Calculated properties

According to r2SCAN+rVV10, scheelite-type AgReO4 has a shear modulus of 16 GPa and a Young's modulus of 44 GPa. At the DFT (PBEsol) level, the Mg2IrCu3 (02-21) surface (R-3m) shows a work function of 4.26 eV.